alpha-GaN, nitrogen vacancy neighboring an indium substitutional on gallium (V_N–In_Ga), charge +2, spin 1/2, about Cs symmetry, nucleus: Ga with 3 N at 1.88 Å, 3.38 Å from the atom with the most spin by DFT-HSE06 (remark: the isotropic part lacks core polarization) → principal value of A(⁶⁹Ga) closest to zero -19.4 MHz, gallium-69 hyperfine parameter along the principal axis of second-strongest coupling -56.0 MHz, ⁶⁹Ga principal hyperfine coupling constant (largest in magnitude) -56.1 MHz